Computed values

1. stannite Cu2ZnGeS4 (I-42m, tetragonal): HSE06 formation enthalpy -0.6 eV per atom
2. Au2 Ca3 Cd2 Sb4 (P-3m1, trigonal): SG4 formation enthalpy -0.6 eV per atom
3. Ag4S3 (I41/amd): SOGGA (remark: doubtful: it includes the strain energy of another functional's geometry) formation enthalpy 0.1 eV per atom
4. P4 Sc5 Se1 (R-3m, rhombohedral): PET-MAD-S 1.6 (machine-learned potential) formation enthalpy -1.8 eV per atom
5. Al1 Ba2 Ni1 (R3m, rhombohedral): r²SCAN formation enthalpy -0.1 eV per atom
6. AgAuGa2S4 (P2221): LDA (remark: doubtful: it includes the strain energy of another functional's geometry) formation enthalpy -0.6 eV per atom
7. Ga2 Mo3 Ru3 (R3m, rhombohedral): r²SCAN-L (remark: doubtful: it includes the strain energy of another functional's geometry) formation enthalpy -0.1 eV per atom
8. Se10 Sn1 Ti4 (P-3m1, trigonal): r²SCAN+D3(BJ) formation enthalpy -1.1 eV per atom